First-principles data

With MACE-MPA-0 (machine-learned potential), we obtain for CoRu3V4 [P4/mmm, #123] a frequency of the lowest Γ-point optical mode (negative values denote imaginary frequencies) of 82.89 cm-1.